Simulation summary

NiSi2 (space group Fm-3m), H trapped at a vacancy of Ni, H next to 2 Si | r2SCAN meta-GGA (remark: not checked against measurements) | E$_b$ of interstitial H to the vacancy (no ZPE, E$_b$ > 0 for attraction): 0.73 eV | E$_{bind}$(H_i–vacancy) incl. ZPE (attraction positive): 0.71 eV